Relaxed structures from a DFT study of interstitial Cl at the 90° Shockley partial in Si (Fd-3m)

They can include metastable forms and reference structures, such as a clean host or a free molecule. Learned potentials proposed many of the starting structures, and made any amorphous part.

The defect in the dipole's cell (ClSi576, charge +1), relaxed in r2SCAN:
577
Lattice="18.8433 -18.9121 -0.0004 21.0148 18.9121 -0.0003 0 0 15.3992" pbc="T T T"
Si 16.455 -12.985 0.046
Si 23.081 -12.985 0.047
Si 18.671 -12.198 0.04
Si 25.254 -12.151 0.04
Si 11.93 -9.847 0.035
Si 18.641 -9.838 0.001
Si 14.17 -9.047 0.002
Si 31.893 -3.019 0.033
Si 30.719 5.794 0.043
Si 32.948 6.665 0.047
Si 26.259 9.051 0.019
Si 21.785 9.857 0.005
Si 28.495 9.859 0.04
Si 21.759 12.216 0.035
Si 17.36 12.987 0.019
Si 23.971 13.012 0.049
Si 21.003 -16.145 0.098
Si 16.553 -15.345 0.082
Si 7.476 -6.653 0.056
Si 9.706 -5.786 0.051
Si 9.695 -3.37 0.072
Si 5.072 -2.741 0.108
Si 37.972 -0.391 0.148
Si 35.355 2.76 0.088
Si 8.64 2.9 0.132
Si 30.726 3.375 0.051
Si 4.336 3.574 0.102
Si 17.279 15.338 0.052
Si 23.876 15.369 0.087
Si 19.444 16.162 0.074
Si 2.478 0.41 0.182
Si 35.725 0.404 0.172
Si 31.591 -0.731 0.259
Si 4.735 -0.387 0.258
Si 9.083 0.623 0.535
Si 29.337 -0.798 0.848
Si 11.35 0.628 1.429
Si 15.735 -0.399 1.697
Si 30.752 -6.799 1.827
Si 13.148 -3.474 1.829
Si 19.919 -3.537 1.846
Si 26.475 -3.527 1.82
Si 28.716 -2.875 1.758
Si 15.448 -2.744 1.827
Si 22.165 -2.73 1.843
Si 22.497 -0.387 1.823
Si 17.994 0.393 1.764
Si 24.809 0.413 1.811
Si 18.28 2.74 1.827
Si 11.768 2.909 1.788
Si 13.982 3.593 1.808
Si 20.514 3.552 1.846
Si 14.05 5.93 1.84
Si 15.295 -9.836 1.931
Si 21.953 -9.833 1.922
Si 28.519 -9.795 1.865
Si 17.529 -9.052 1.921
Si 24.151 -9.019 1.912
Si 17.566 -6.689 1.883
Si 24.18 -6.669 1.877
Si 32.954 -6.056 1.931
Si 13.085 -5.854 1.883
Si 19.802 -5.897 1.877
Si 26.388 -5.881 1.853
Si 24.981 2.762 1.874
Si 27.28 3.442 1.909
Si 27.345 5.839 1.923
Si 20.628 5.911 1.878
Si 16.258 6.691 1.868
Si 22.859 6.707 1.893
Si 9.682 6.8 1.862
Si 16.289 9.032 1.898
Si 22.899 9.07 1.924
Si 11.906 9.798 1.852
Si 18.481 9.848 1.914
Si 25.127 9.863 1.933
Si 18.452 12.201 1.946
Si 17.691 -16.138 2.014
Si 19.889 -15.343 2.015
Si 13.088 -13.014 1.979
Si 19.787 -12.987 1.971
Si 15.316 -12.207 1.965
Si 21.985 -12.189 1.965
Si 10.814 -9.024 1.961
Si 10.828 -6.619 1.964
Si 6.321 -5.88 1.984
Si 32.949 -3.745 1.966
Si 6.248 -3.508 2.02
Si 35.041 -2.782 1.986
Si 8.468 -2.645 2.032
Si 31.942 2.656 2.017
Si 5.433 2.773 2.037
Si 34.168 3.524 2.007
Si 7.562 3.664 2.044
Si 7.504 5.996 1.971
Si 29.596 6.626 1.964
Si 29.609 9.034 1.963
Si 25.108 12.231 1.966
Si 20.646 13.006 1.963
Si 20.545 15.361 2.001
Si 22.739 16.16 2.018
Si 1.41 -0.394 2.101
Si 34.682 -0.43 2.108
Si 39.016 0.413 2.084
Si 32.424 0.301 2.18
Si 5.802 0.426 2.207
Cl 29.281 0.774 2.23
Si 8.081 -0.308 2.394
Si 12.368 -0.304 3.422
Si 14.661 0.403 3.597
Si 29.653 -6.078 3.744
Si 29.729 -3.768 3.698
Si 12.025 -2.646 3.745
Si 19.066 -0.401 3.691
Si 21.317 0.414 3.7
Si 14.991 2.746 3.724
Si 10.768 3.757 3.738
Si 25.226 -9.818 3.841
Si 20.855 -9.046 3.843
Si 27.423 -9.043 3.793
Si 14.199 -6.665 3.812
Si 20.888 -6.688 3.808
Si 27.425 -6.718 3.777
Si 16.453 -5.902 3.8
Si 23.105 -5.883 3.803
Si 16.551 -3.54 3.757
Si 23.215 -3.528 3.778
Si 18.812 -2.752 3.758
Si 25.447 -2.733 3.771
Si 21.595 2.764 3.771
Si 17.213 3.533 3.753
Si 23.852 3.563 3.787
Si 17.324 5.887 3.789
Si 23.962 5.927 3.818
Si 10.776 6.062 3.774
Si 12.997 6.731 3.77
Si 19.536 6.698 3.805
Si 26.211 6.711 3.822
Si 13.007 9.049 3.78
Si 19.575 9.056 3.836
Si 15.209 9.806 3.831
Si 21.005 -16.146 3.948
Si 16.548 -15.349 3.932
Si 16.451 -12.989 3.895
Si 23.082 -12.986 3.896
Si 18.668 -12.2 3.89
Si 25.254 -12.153 3.889
Si 11.931 -9.841 3.886
Si 18.638 -9.84 3.851
Si 14.17 -9.045 3.852
Si 7.478 -6.648 3.903
Si 9.708 -5.783 3.899
Si 9.697 -3.367 3.92
Si 31.899 -3.008 3.906
Si 25.688 -0.387 3.869
Si 35.348 2.755 3.939
Si 30.714 3.403 3.945
Si 30.717 5.816 3.905
Si 32.949 6.673 3.901
Si 26.249 9.084 3.853
Si 21.787 9.856 3.851
Si 28.494 9.866 3.885
Si 15.193 12.134 3.869
Si 21.76 12.215 3.883
Si 17.357 12.988 3.877
Si 23.972 13.008 3.896
Si 17.268 15.34 3.92
Si 23.877 15.366 3.935
Si 19.436 16.162 3.934
Si 5.072 -2.742 3.957
Si 37.944 -0.395 4.014
Si 2.481 0.409 4.033
Si 35.68 0.395 4.049
Si 28.327 2.804 3.992
Si 8.642 2.899 3.98
Si 4.338 3.573 3.951
Si 31.54 -0.72 4.128
Si 4.738 -0.388 4.107
Si 9.087 0.621 4.383
Si 27.711 0.615 4.761
Si 29.335 -0.931 4.855
Si 11.355 0.628 5.277
Si 15.735 -0.397 5.547
Si 17.994 0.392 5.615
Si 11.77 2.909 5.637
Si 28.521 -9.799 5.713
Si 30.752 -6.805 5.686
Si 17.554 -6.695 5.731
Si 24.17 -6.688 5.73
Si 13.087 -5.85 5.733
Si 19.786 -5.905 5.726
Si 26.381 -5.919 5.712
Si 26.45 -3.575 5.694
Si 13.149 -3.471 5.679
Si 19.886 -3.548 5.691
Si 28.708 -3 5.654
Si 15.449 -2.742 5.676
Si 22.116 -2.737 5.689
Si 22.274 -0.38 5.669
Si 24.475 0.445 5.678
Si 18.275 2.739 5.677
Si 24.918 2.795 5.736
Si 13.985 3.59 5.657
Si 20.506 3.554 5.697
Si 14.052 5.927 5.691
Si 20.625 5.912 5.728
Si 16.26 6.687 5.719
Si 22.854 6.714 5.744
Si 9.684 6.797 5.71
Si 11.908 9.792 5.702
Si 13.083 -13.018 5.83
Si 19.784 -12.99 5.82
Si 15.313 -12.212 5.816
Si 21.983 -12.195 5.815
Si 15.29 -9.84 5.781
Si 21.948 -9.84 5.772
Si 17.522 -9.058 5.771
Si 10.817 -9.013 5.812
Si 24.146 -9.033 5.763
Si 10.83 -6.611 5.814
Si 32.939 -6.027 5.8
Si 6.322 -5.879 5.833
Si 27.178 3.692 5.816
Si 7.505 5.994 5.82
Si 27.293 6.018 5.795
Si 29.59 6.659 5.82
Si 16.292 9.027 5.752
Si 22.897 9.075 5.774
Si 29.611 9.057 5.816
Si 18.483 9.846 5.764
Si 25.126 9.866 5.788
Si 18.454 12.2 5.798
Si 25.108 12.233 5.817
Si 20.648 13.004 5.813
Si 17.691 -16.14 5.863
Si 19.889 -15.346 5.864
Si 32.906 -3.704 5.87
Si 6.251 -3.508 5.869
Si 35.014 -2.775 5.853
Si 8.47 -2.644 5.881
Si 1.41 -0.396 5.948
Si 39.014 0.412 5.933
Si 31.939 2.662 5.87
Si 5.435 2.772 5.886
Si 34.171 3.518 5.858
Si 7.564 3.663 5.893
Si 20.548 15.359 5.852
Si 22.741 16.158 5.867
Si 34.6 -0.434 5.987
Si 32.288 0.301 6.106
Si 5.807 0.426 6.055
Si 8.086 -0.308 6.243
Si 27.692 0.5 7.201
Si 12.369 -0.304 7.274
Si 14.661 0.402 7.45
Si 27.423 -9.06 7.644
Si 27.429 -6.742 7.631
Si 29.659 -6.109 7.614
Si 23.088 -5.891 7.647
Si 29.708 -3.816 7.6
Si 16.544 -3.543 7.611
Si 23.179 -3.537 7.614
Si 18.802 -2.755 7.616
Si 25.391 -2.732 7.599
Si 12.027 -2.645 7.596
Si 19.024 -0.401 7.571
Si 25.525 -0.373 7.573
Si 21.251 0.424 7.602
Si 14.99 2.744 7.576
Si 21.569 2.772 7.634
Si 17.212 3.529 7.606
Si 10.77 3.757 7.588
Si 17.325 5.882 7.639
Si 10.777 6.061 7.624
Si 12.999 6.73 7.621
Si 13.008 9.048 7.633
Si 16.451 -12.99 7.745
Si 23.08 -12.99 7.746
Si 18.667 -12.203 7.739
Si 25.253 -12.159 7.739
Si 11.926 -9.846 7.735
Si 18.634 -9.844 7.7
Si 25.224 -9.827 7.691
Si 20.849 -9.051 7.692
Si 14.166 -9.049 7.702
Si 14.195 -6.668 7.663
Si 20.876 -6.695 7.655
Si 16.449 -5.905 7.652
Si 28.315 2.764 7.662
Si 23.82 3.583 7.656
Si 30.704 5.805 7.749
Si 23.949 5.944 7.678
Si 19.535 6.697 7.656
Si 32.94 6.665 7.749
Si 26.186 6.762 7.723
Si 19.576 9.054 7.686
Si 26.238 9.12 7.733
Si 15.21 9.808 7.68
Si 21.787 9.857 7.703
Si 28.492 9.876 7.743
Si 15.191 12.137 7.719
Si 21.762 12.215 7.733
Si 17.355 12.991 7.726
Si 23.974 13.009 7.748
Si 21.005 -16.148 7.796
Si 16.551 -15.349 7.78
Si 7.478 -6.641 7.756
Si 9.709 -5.779 7.752
Si 9.699 -3.365 7.771
Si 31.808 -2.9 7.782
Si 5.076 -2.742 7.806
Si 35.353 2.756 7.788
Si 8.643 2.899 7.831
Si 30.695 3.383 7.767
Si 4.337 3.571 7.8
Si 17.267 15.345 7.772
Si 23.881 15.366 7.784
Si 19.436 16.161 7.782
Si 37.937 -0.396 7.853
Si 2.486 0.408 7.877
Si 35.668 0.396 7.892
Si 4.742 -0.388 7.954
Si 31.28 -0.619 8.085
Si 9.089 0.621 8.235
Si 28.972 -0.59 8.858
Si 11.357 0.627 9.13
Si 28.63 -2.87 9.41
Si 15.719 -0.399 9.411
Si 30.757 -6.817 9.549
Si 26.368 -5.925 9.545
Si 26.426 -3.587 9.508
Si 13.146 -3.474 9.531
Si 19.889 -3.546 9.545
Si 15.444 -2.745 9.531
Si 22.12 -2.736 9.541
Si 22.322 -0.381 9.516
Si 17.969 0.394 9.49
Si 24.545 0.442 9.513
Si 18.265 2.74 9.536
Si 11.77 2.909 9.489
Si 13.986 3.588 9.51
Si 14.052 5.925 9.543
Si 15.291 -9.839 9.631
Si 21.945 -9.843 9.621
Si 28.522 -9.803 9.566
Si 17.523 -9.057 9.621
Si 24.142 -9.037 9.611
Si 17.555 -6.694 9.582
Si 24.162 -6.693 9.572
Si 32.932 -6.002 9.635
Si 13.084 -5.854 9.585
Si 19.787 -5.904 9.577
Si 24.929 2.781 9.568
Si 27.223 3.549 9.596
Si 20.494 3.559 9.561
Si 20.619 5.916 9.585
Si 27.314 5.918 9.619
Si 16.262 6.681 9.568
Si 22.846 6.72 9.606
Si 9.684 6.794 9.562
Si 16.295 9.02 9.596
Si 22.894 9.08 9.631
Si 11.911 9.784 9.56
Si 18.484 9.844 9.614
Si 18.458 12.198 9.644
Si 17.694 -16.139 9.71
Si 19.891 -15.345 9.712
Si 13.085 -13.016 9.676
Si 19.784 -12.991 9.67
Si 15.314 -12.21 9.664
Si 21.982 -12.196 9.664
Si 10.813 -9.02 9.662
Si 10.827 -6.616 9.665
Si 6.322 -5.875 9.687
Si 32.89 -3.669 9.691
Si 6.252 -3.505 9.72
Si 35.011 -2.767 9.699
Si 8.471 -2.643 9.732
Si 31.945 2.66 9.705
Si 5.434 2.772 9.736
Si 34.172 3.523 9.699
Si 7.563 3.662 9.743
Si 7.505 5.993 9.67
Si 29.587 6.641 9.668
Si 29.608 9.045 9.666
Si 25.117 9.886 9.659
Si 25.105 12.247 9.679
Si 20.651 13.002 9.662
Si 20.555 15.358 9.697
Si 22.746 16.157 9.715
Si 1.417 -0.396 9.79
Si 34.605 -0.424 9.833
Si 39.025 0.413 9.766
Si 5.806 0.426 9.905
Si 32.309 0.306 9.952
Si 8.085 -0.307 10.093
Si 28.009 0.331 10.936
Si 12.366 -0.305 11.132
Si 25.731 -0.386 11.323
Si 14.657 0.401 11.314
Si 29.645 -6.044 11.434
Si 29.663 -3.734 11.364
Si 25.427 -2.732 11.429
Si 12.025 -2.647 11.449
Si 19.047 -0.402 11.422
Si 21.287 0.417 11.447
Si 14.988 2.743 11.432
Si 28.383 2.655 11.448
Si 10.767 3.757 11.44
Si 25.226 -9.821 11.539
Si 20.853 -9.047 11.542
Si 27.423 -9.048 11.491
Si 14.197 -6.668 11.514
Si 20.885 -6.689 11.504
Si 27.429 -6.728 11.47
Si 16.451 -5.904 11.504
Si 23.099 -5.884 11.494
Si 16.548 -3.542 11.463
Si 23.204 -3.528 11.46
Si 18.807 -2.754 11.469
Si 21.584 2.767 11.479
Si 17.21 3.529 11.465
Si 23.84 3.57 11.496
Si 17.323 5.882 11.494
Si 23.957 5.93 11.525
Si 10.776 6.061 11.477
Si 12.998 6.727 11.473
Si 19.533 6.697 11.514
Si 26.208 6.709 11.547
Si 13.009 9.044 11.486
Si 19.575 9.054 11.54
Si 15.211 9.804 11.517
Si 15.196 12.131 11.54
Si 21.004 -16.147 11.646
Si 16.555 -15.344 11.627
Si 16.455 -12.985 11.593
Si 23.081 -12.988 11.596
Si 18.67 -12.199 11.589
Si 25.254 -12.155 11.589
Si 11.928 -9.848 11.584
Si 18.638 -9.84 11.55
Si 14.168 -9.049 11.552
Si 7.477 -6.648 11.607
Si 9.707 -5.783 11.602
Si 9.697 -3.368 11.623
Si 31.803 -2.91 11.617
Si 35.359 2.76 11.631
Si 30.72 3.378 11.602
Si 30.713 5.798 11.596
Si 32.945 6.665 11.597
Si 26.248 9.084 11.571
Si 21.786 9.856 11.56
Si 28.493 9.867 11.591
Si 21.762 12.215 11.587
Si 17.36 12.989 11.569
Si 23.972 13.013 11.608
Si 17.278 15.342 11.606
Si 23.88 15.369 11.639
Si 19.445 16.162 11.623
Si 5.075 -2.741 11.657
Si 37.966 -0.393 11.689
Si 2.484 0.409 11.725
Si 35.716 0.405 11.712
Si 8.64 2.9 11.682
Si 4.337 3.572 11.651
Si 4.74 -0.387 11.804
Si 31.348 -0.625 11.944
Si 9.082 0.622 12.086
Si 29.056 -0.621 12.755
Si 11.347 0.628 12.981
Si 28.673 -2.888 13.276
Si 15.74 -0.4 13.265
Si 22.415 -0.382 13.337
Si 18.003 0.39 13.348
Si 24.677 0.416 13.294
Si 11.766 2.908 13.34
Si 28.519 -9.793 13.415
Si 30.745 -6.785 13.372
Si 17.562 -6.69 13.432
Si 24.17 -6.686 13.421
Si 13.086 -5.855 13.435
Si 19.796 -5.898 13.426
Si 26.377 -5.916 13.393
Si 26.455 -3.577 13.354
Si 13.149 -3.475 13.383
Si 19.907 -3.54 13.394
Si 15.45 -2.744 13.383
Si 22.145 -2.731 13.386
Si 18.279 2.738 13.388
Si 24.965 2.761 13.399
Si 20.512 3.549 13.412
Si 27.265 3.487 13.396
Si 13.981 3.589 13.362
Si 14.05 5.926 13.395
Si 20.628 5.908 13.437
Si 27.334 5.869 13.447
Si 16.258 6.688 13.417
Si 9.682 6.802 13.412
Si 16.291 9.027 13.442
Si 11.903 9.808 13.398
Si 13.093 -13.012 13.525
Si 19.785 -12.988 13.52
Si 15.319 -12.206 13.514
Si 21.983 -12.193 13.514
Si 15.295 -9.835 13.481
Si 21.949 -9.839 13.471
Si 17.528 -9.052 13.471
Si 10.814 -9.024 13.511
Si 24.145 -9.031 13.46
Si 10.828 -6.619 13.514
Si 32.946 -6.04 13.463
Si 6.321 -5.881 13.537
Si 32.926 -3.724 13.487
Si 35.028 -2.776 13.53
Si 34.185 3.528 13.548
Si 7.504 5.997 13.521
Si 29.593 6.631 13.512
Si 22.859 6.706 13.456
Si 29.609 9.037 13.514
Si 22.899 9.069 13.482
Si 18.482 9.847 13.464
Si 25.129 9.855 13.503
Si 18.456 12.199 13.492
Si 25.109 12.227 13.527
Si 20.649 13.006 13.512
Si 20.554 15.361 13.546
Si 17.692 -16.137 13.561
Si 19.889 -15.344 13.563
Si 6.248 -3.508 13.571
Si 8.467 -2.645 13.582
Si 1.416 -0.391 13.642
Si 34.692 -0.422 13.65
Si 39.026 0.416 13.617
Si 31.966 2.662 13.552
Si 5.433 2.774 13.587
Si 7.562 3.666 13.593
Si 22.744 16.163 13.565
Si 32.44 0.322 13.739
Si 5.801 0.427 13.757
Si 8.08 -0.309 13.944
Si 28.043 0.328 14.72
Si 12.362 -0.306 14.975
Si 29.707 -3.752 15.23
Si 25.786 -0.394 15.181
Si 14.652 0.402 15.153
Si 27.422 -9.039 15.344
Si 27.427 -6.715 15.326
Si 29.651 -6.058 15.291
Si 23.108 -5.879 15.344
Si 16.559 -3.539 15.313
Si 23.22 -3.523 15.312
Si 18.825 -2.752 15.318
Si 25.447 -2.731 15.276
Si 12.023 -2.647 15.297
Si 19.11 -0.403 15.272
Si 21.385 0.403 15.295
Si 28.393 2.643 15.307
Si 14.989 2.743 15.278
Si 21.614 2.757 15.329
Si 17.21 3.534 15.308
Si 23.875 3.544 15.34
Si 10.765 3.759 15.289
Si 17.322 5.888 15.34
Si 10.774 6.064 15.325
Si 12.994 6.737 15.319
Si 13.003 9.057 15.326
Si 25.227 -9.816 15.391
Si 20.857 -9.044 15.392
Si 14.201 -6.666 15.363
Si 20.892 -6.685 15.355
Si 16.457 -5.901 15.353
Si 23.974 5.908 15.373
Si 19.534 6.699 15.358
Si 26.232 6.661 15.393
Si 19.574 9.056 15.387
Si 15.21 9.804 15.369
Si 15.196 12.129 15.393
